Computed values

formula & method & remark & result \\
\hline
P4/mcc NbTe4(100) on Fm-3m TiC(100) & r²SCAN+rVV10 & - & W_sep 0.697 J m⁻²; minimum atom–atom distance between film and substrate 2.24 angstrom; ΔΦ (NbTe4 relative to TiC) 0.229 eV \\
P2/c ScTaO4(11-1) on P21/c TaON(111) & r²SCAN+rVV10 & - & W_sep 2.76 J m⁻²; minimum atom–atom distance between film and substrate 1.99 angstrom; interface dipole Δ -0.160 eV \\
YMg(110)/magnesium(0001) & r²SCAN+rVV10 & - & W_sep 1.63 J m⁻²; minimum atom–atom distance between film and substrate 2.91 angstrom; ΔΦ (YMg relative to Mg) -0.0978 eV \\
indium fluoride (10-14)/indium arsenide (110) & r²SCAN+rVV10 & - & W_sep 0.983 J m⁻²; minimum atom–atom distance between film and substrate 2.18 angstrom; interface dipole Δ 1.36 eV \\
niobium-germanium(110)/Pd16S7(110) & r²SCAN+rVV10 & - & W_sep 4.79 J m⁻²; minimum atom–atom distance between film and substrate 2.40 angstrom; ΔΦ (Nb3Ge relative to Pd16S7) -1.18 eV \\
indium tantalate (110)/barium orthotitanate (10-1) & r²SCAN+rVV10 & - & W_sep 1.55 J m⁻²; minimum atom–atom distance between film and substrate 1.99 angstrom; interface dipole Δ 1.92 eV \\
MgAu(110)/Co2Al9(001), coincidence cell 2 & r²SCAN+rVV10 & - & W_sep 2.01 J m⁻²; minimum atom–atom distance between film and substrate 2.51 angstrom; ΔΦ (MgAu relative to Co2Al9) 0.0923 eV \\
BaMoO3(110)/lanthanum dihydride (110) & r²SCAN+rVV10 & - & W_sep 2.49 J m⁻²; minimum atom–atom distance between film and substrate 1.89 angstrom; ΔΦ (BaMoO3 relative to LaH2) 1.79 eV \\
thorium oxysulfide (001)/lanthanum oxychloride (001) & r²SCAN+rVV10 & - & W_sep 1.12 J m⁻²; minimum atom–atom distance between film and substrate 2.94 angstrom; interface dipole Δ 0.160 eV \\
Y5Si3(10-10)/copper(111), coincidence cell 3 & r²SCAN+rVV10 & - & W_sep 2.92 J m⁻²; minimum atom–atom distance between film and substrate 2.28 angstrom; ΔΦ (Y5Si3 relative to Cu) -0.619 eV \\
gallium phosphide (110)/strontium orthotitanate (001), coincidence cell 2 & r²SCAN+rVV10 & - & W_sep 0.690 J m⁻²; minimum atom–atom distance between film and substrate 1.86 angstrom; interface dipole Δ 2.32 eV \\
Fm-3m Tl2PtCl6(111) on P63mc BeO(10-10) & r²SCAN+rVV10 & - & W_sep 0.358 J m⁻²; minimum atom–atom distance between film and substrate 2.59 angstrom; interface dipole Δ 0.00239 eV \\
dicobalt silicide (001)/BaMg2Sb2(10-11) & r²SCAN+rVV10 & this method failed a lab check: work of separation & W_sep 1.39 J m⁻² \\
Pm-3m NiAl(110) on P-6m2 NbN(10-10), fit 2 & r²SCAN+rVV10 & - & W_sep 2.13 J m⁻²; minimum atom–atom distance between film and substrate 2.02 angstrom; ΔΦ (NiAl relative to NbN) -0.680 eV \\
RuIn3(001)/tetragonal hafnium oxide (001) & r²SCAN+rVV10 & - & W_sep 0.536 J m⁻²; minimum atom–atom distance between film and substrate 2.32 angstrom; interface dipole Δ -0.0280 eV \\
thorium monotelluride (111)/niobium gallium carbide (0001) & r²SCAN+rVV10 & - & W_sep 2.78 J m⁻²; minimum atom–atom distance between film and substrate 2.92 angstrom; ΔΦ (ThTe relative to Nb2GaC) -1.51 eV \\
potassium telluride (110)/beryllium sulfide (110) & r²SCAN+rVV10 & - & W_sep 0.496 J m⁻²; minimum atom–atom distance between film and substrate 2.47 angstrom; interface dipole Δ -1.49 eV \\
lithium iodide (111)/lithium phosphide (10-10), coincidence cell 4 & r²SCAN+rVV10 & - & W_sep 0.581 J m⁻²; minimum atom–atom distance between film and substrate 2.47 angstrom; interface dipole Δ 0.438 eV \\
P213 CoSi(100) on Pna21 ZnCl2(010) & r²SCAN+rVV10 & this method failed a lab check: work of separation & W_sep 0.993 J m⁻² \\
R3c Ag3AsS3(11-20) on Fm-3m PbS(100) & r²SCAN+rVV10 & - & W_sep 0.539 J m⁻²; minimum atom–atom distance between film and substrate 2.46 angstrom; interface dipole Δ 0.606 eV \\
manganese(II) oxide (100)/cubic cadmium sulfide (110) & r²SCAN+rVV10 & - & W_sep 0.597 J m⁻²; minimum atom–atom distance between film and substrate 2.38 angstrom; interface dipole Δ -0.935 eV \\
Ag3Sn(100)/cubic zirconia(111) & r²SCAN+rVV10 & this method failed a lab check: work of separation & W_sep 0.576 J m⁻² \\
hexagonal boron nitride (0001)/SrGeTeO6(11-22), coincidence cell 2 & r²SCAN+rVV10 & - & W_sep 0.269 J m⁻²; minimum atom–atom distance between film and substrate 2.47 angstrom; interface dipole Δ -0.243 eV \\
AlGaAs2(100) [zincblende (110)]/SrCuAs(10-10) & r²SCAN+rVV10 & - & W_sep 0.746 J m⁻²; minimum atom–atom distance between film and substrate 2.28 angstrom; interface dipole Δ 0.665 eV \\
silver(111)/Zr3GeO8(001), coincidence cell 2 & r²SCAN+rVV10 & this method failed a lab check: work of separation & W_sep 0.707 J m⁻² \\
Pm-3m Sc3InN(100) on Fm-3m Cu(111), fit 3 & r²SCAN+rVV10 & - & W_sep 2.73 J m⁻²; minimum atom–atom distance between film and substrate 2.31 angstrom; ΔΦ (Sc3InN relative to Cu) -1.61 eV \\
scandium(III) sulfide (001)/argon(110) & r²SCAN+rVV10 & - & W_sep 0.237 J m⁻²; minimum atom–atom distance between film and substrate 3.04 angstrom; interface dipole Δ 0.726 eV \\
potassium selenide (111)/Ga2AsP(100) [zincblende (110)], coincidence cell 3 & r²SCAN+rVV10 & - & W_sep 0.219 J m⁻²; minimum atom–atom distance between film and substrate 3.14 angstrom; interface dipole Δ -1.10 eV \\
hexagonal lanthanum(0001)/erbium(0001) & r²SCAN+rVV10 & - & W_sep 1.99 J m⁻²; minimum atom–atom distance between film and substrate 3.22 angstrom; ΔΦ (La relative to Er) -0.0249 eV \\
Pm-3m RuAl(110) on R-3m AgScO2(01-12) & r²SCAN+rVV10 & this method failed a lab check: work of separation & W_sep 1.68 J m⁻² \\
lanthanum indate (110)/antimony telluride (0001) & r²SCAN+rVV10 & - & W_sep 0.303 J m⁻²; minimum atom–atom distance between film and substrate 3.13 angstrom; interface dipole Δ -0.427 eV \\
praseodymium scandate (001)/silicon(100), coincidence cell 3 & r²SCAN+rVV10 & - & W_sep 1.44 J m⁻²; minimum atom–atom distance between film and substrate 1.73 angstrom; interface dipole Δ -2.29 eV \\